Calculations on the ligand transfer O* + NbCl5 → O-NbCl4* + Cl*, which hands Cl to a top Al atom (originally bonded to 3 O) on adsorbate-free amorphous Al2O3 (surface unit cell of 1.11 nm²) with r²SCAN+rVV10 (remark: one patch of a glass that a learned potential made) yield a Cl-Al separation at the saddle point (bond formed in the reaction) of 2.14 angstrom, a Nb-O separation at the saddle point (bond formed in the reaction) of 2.73 angstrom, an interatomic Nb-Cl distance in the activated complex (bond cleaved by the reaction) of 3.38 angstrom and a lower bound on the imaginary frequency of the transition state of 43 cm-1.